Computed values

GeSi5 (space group I-4m2), -2.25% equibiaxial strain in (001) by PBE → cell parameter a 3.817 Å, unit cell dimension c 16.82 Å, D_calc 2.888 g/cm³, nearest-neighbor distance averaged over all atoms 2.360 Å, minimum distance from Si to its nearest neighbors 2.353 Å, maximum distance from Si to its first-shell neighbors 2.394 Å
In5BN4P2 (space group P3m1), +2% equibiaxial strain in (0001) by HSE06+D3(BJ) (remark: doubtful: the step to a band edge, which was taken from another method's bands, may not hold here) → calculated band-gap energy 0.00 eV
wurtzite InP by PBEsol → lowest zone-centre optic mode frequency (negative when imaginary) 51.98 cm^-1
TiInN2 (space group P4/mmm) by LDA → lowest zone-centre optic mode frequency (negative when imaginary) 71.44 cm^-1
Ta3V2Rh5B5 (space group Pmmn) by PBE → cell volume per atom 11.9 Å3/atom
GaAlInP3 (space group Cm) by PBEsol → average electron effective mass 0.15 mₑ
hematite (Fe2O3) by LAK (remark: doubtful: the run may have ended in a false, metastable or unconverged electronic or spin state) → calculated band-gap energy 1.60 eV; vs measured: band gap 2.1 eV (α, corundum type)
Pr2MgSnO6 (space group P4/mmm), at 2.5 GPa by PBEsol → dilatation ΔV/V -1.444 %
CuAlAsI (space group R3m) by PBE+D3 → E_form -0.05 eV per atom
Rb2NaFe2F7 (space group I4/mmm) by PBE+U → cell volume per atom 16.3 Å3/atom
MoRu3 (space group P3m1), [0001] axis strained uniaxially by +3% by PET-OMAD-S (machine-learned potential) → cell volume per atom 14.0 Å3/atom
CoAgAl2 (space group P4/mmm), spins alternating (100) planes by PBEsol → net spin moment 0.00 Bohr magnetons per atom